When an In atom (bonded to 4 O at 2.01 to 2.17 Å) in low-density amorphous InGaZnO₄ (5.24 g/cm³) (non-defective cell, melt-quench realization 2) is calculated with HSE06 on r2SCAN geometries (remark: such values missed their lab check, which had only other elements; a learned potential made the glass), the C_Q (e²qQ/h) of ¹¹⁵In is 289 MHz.